* MgO (P42/mnm), +1% uniaxial strain along [001]: DFT-PBEsol lattice parameter a 5.481 Å, unit cell dimension c 3.308 Å, mass density 2.695 g/cm^3, average nearest-neighbour interatomic distance 1.958 Å, minimum distance from Mg to its nearest neighbors 1.958 Å, maximum distance from Mg to its first-shell neighbors 2.000 Å; vs experimental value: unstrained MgO (Fm-3m): density 3.58 g/cm³ (Irtran 5)